Calculated properties

Calculations on alpha-arsenic tritelluride (uniaxially strained by -4.5% along [001]) with r2SCAN+D3(BJ)+SOC yield a strain-induced change in total energy of 6.924 meV per atom and an axial stress under uniaxial loading (tensile positive) of -1.671 GPa.
Calculations on tetragonal Ti3ZnAl2 (P4/mmm, tetragonal) with PBEsol yield an incompressibility of 121 GPa.
With BEEF-vdW, we obtain for rhombohedral In3Ga3AlP7 (R3m, rhombohedral) a calculated smallest valence-to-conduction band gap at the same k-point of 1.002 eV.
With PET-MAD-S 1.6 (machine-learned potential), we obtain for CsLaO2 (R3m) a lowest optical phonon frequency at Γ (imaginary shown as negative) of 36.83 cm-1.